a collision-limit estimate on ωB97M-V//PBE0-D3(BJ) predicts that the gas-phase reaction SiCpF3 → SiF3 + Cp (remark: not checked against measurements) has a log10 of the upper-bound first-order rate constant (s⁻¹) in the high-pressure limit at 200 °C of -18.7, a log10 of the upper-bound first-order rate constant (s⁻¹) in the high-pressure limit at 300 °C of -12.0 and a log10 of the upper-bound first-order rate constant (s⁻¹) in the high-pressure limit at 400 °C of -7.3.
a collision-limit estimate on CCSD(T)//PBE0-D3(BJ) gives the gas-phase reaction Ga(NEtMe)3 → Ga(NEtMe)2 + NEtMe (remark: not checked against measurements) a log10 of the upper-bound first-order rate constant (s⁻¹) in the high-pressure limit at 200 °C of -14.2, a log10 of the upper-bound first-order rate constant (s⁻¹) in the high-pressure limit at 300 °C of -8.2 and a log10 of the upper-bound first-order rate constant (s⁻¹) in the high-pressure limit at 400 °C of -3.9.